rock-salt HfC in Fm-3m, (100) surface by r2SCAN => WF 4.16 eV; vs observed: work function 3.26 eV (single crystal, (100) face, emitter tip, from Fowler-Nordheim slope and energy distribution, field emission)
Ti5ON4(010) surface in Immm by r2SCAN => WF 2.61 eV